Computed values

| Formula | Space group | Method | Theoretical bandgap energy [eV] |
|---|---|---|---|
| Mg$_2$Hg$_3$Te$_3$SSe | C222$_1$ | r²SCAN | 0.5 |